harmonic transition-state theory on rev-vdW-DF2 predicts that the bond scission of adsorbed MoOF that gives MoF* and O* on molybdenum (110) (remark: this method missed its lab check on barriers) has a log10(k<sub>1</sub>/s⁻¹), forward step, T = 200 °C of 5.5, a log10(k<sub>1</sub>/s⁻¹), forward step, T = 300 °C of 6.8, a log10(k<sub>1</sub>/s⁻¹), forward step, T = 400 °C of 7.6 and a log10 of the site-normalized backward rate constant in s⁻¹ at unit coverages, 300 °C of 5.6.